Simulation summary

Crystal	Functional	Result
O-covered W(110)	BEEF-vdW (VASP, free layers: 2, k points: 12, layers: 4)	O adsorption energy at 1/4 ML coverage -4.00 eV
O adsorbed on monolayer Ir on Pt(111) under -3% strain	r²SCAN (VASP, free layers: 2, k points: 12, layers: 6)	O adsorption energy at 1/4 ML coverage -2.15 eV; O adsorption energy (θ = 1/4 → 1/2 ML) -1.59 eV
O* on strained Rh(111) (ε = -3.5%)	the mean of r²SCAN and BEEF-vdW	O adsorption energy at 1/4 ML coverage -1.87 eV; O adsorption energy (θ = 1/4 → 1/2 ML) -1.36 eV; E_ads(O) from 1/2 to 1 ML 0.03 eV; adsorbate-induced work function change at 1/4 ML 0.73 eV; out-of-plane O vibration frequency at 1/4 monolayer 515 cm⁻¹; energy of surface–subsurface layer interchange in the presence of chemisorbed O 0.00 eV/atom
O adsorbed on monolayer Tc on Re(0001) under -2% strain	RPA (VASP, free layers: 2, layers: 4)	O adsorption energy at 1/4 ML coverage -3.48 eV; O adsorption energy (θ = 1/4 → 1/2 ML) -3.25 eV
O adsorbed on monolayer Pt on Pd(111) under +4% strain	r²SCAN (VASP, free layers: 3, k points: 12, layers: 6)	O adsorption energy at 1/4 ML coverage -1.61 eV; O adsorption energy (θ = 1/4 → 1/2 ML) -1.07 eV; E_ads(O) from 1/2 to 1 ML 0.05 eV
oxygen on a monolayer of Zn on Rh(111)	the mean of r²SCAN and BEEF-vdW	O adsorption energy at 1/4 ML coverage -1.84 eV; out-of-plane O vibration frequency at 1/4 monolayer 418 cm⁻¹; energy of surface–subsurface layer interchange in the presence of chemisorbed O 0.13 eV/atom
O* on strained Hf(0001) (ε = -2%)	the mean of r²SCAN and BEEF-vdW	O adsorption energy at 1/4 ML coverage -6.16 eV; O adsorption energy (θ = 1/4 → 1/2 ML) -5.94 eV; E_ads(O) from 1/2 to 1 ML -5.19 eV; adsorbate-induced work function change at 1/4 ML -0.27 eV; out-of-plane O vibration frequency at 1/4 monolayer 437 cm⁻¹; energy of surface–subsurface layer interchange in the presence of chemisorbed O 0.00 eV/atom
O adsorbed on monolayer Pd on Rh/Ru(0001)	BEEF-vdW (VASP, free layers: 2, layers: 4)	O adsorption energy at 1/4 ML coverage -0.65 eV; adsorbate-induced work function change at 1/4 ML 0.90 eV
O adsorbed on monolayer Mo on Pt/Pd(111)	RPA (GPAW)	O adsorption energy at 1/4 ML coverage -4.12 eV; O adsorption energy (θ = 1/4 → 1/2 ML) -4.30 eV
monolayer Al/Ru(0001) surface with adsorbed oxygen	r²SCAN (our DFT code, four layers)	O adsorption energy at 1/4 ML coverage -4.67 eV; O adsorption energy (θ = 1/4 → 1/2 ML) -4.63 eV; E_ads(O) from 1/2 to 1 ML -4.79 eV; adsorbate-induced work function change at 1/4 ML 0.34 eV
+2%-strained Re/Os/Pt(111) surface (one Re layer) with adsorbed oxygen	BEEF-vdW (VASP, free layers: 2, k points: 18, layers: 4)	O adsorption energy at 1/4 ML coverage -3.58 eV; adsorbate-induced work function change at 1/4 ML 0.00 eV
O* on strained Cu(111) (ε = +2.7%)	RPA (GPAW, free layers: 2, k points: 12, layers: 4)	O adsorption energy at 1/4 ML coverage -1.56 eV; O adsorption energy (θ = 1/4 → 1/2 ML) -0.25 eV